First-principles data

r²SCAN predicts that WHfSi<sub>2</sub>O<sub>8</sub> (space group Imm2) has a cell length a of 6.223 angstrom, a length of lattice vector b of 6.243 angstrom, a cell length c of 6.033 angstrom, a theoretical density of 7.743 g cm⁻³, a mean nearest-neighbor separation of 1.797 angstrom and a min. Hf–1NN distance of 1.981 angstrom.